ZrCl4 adsorbed on chlorinated α-Al2O3(0001), with 5.1 terminal Cl and 5.1 bridging OH per nm², coverage 0.73 per nm², intact by r²SCAN+rVV10 -> closest bonding distance of adsorbate Zr to surface Cl 2.62 Å, closest bonding distance of adsorbate Cl to surface Al 2.37 Å, largest-magnitude change in Zr-Cl bond length on adsorption (signed) 0.272 Å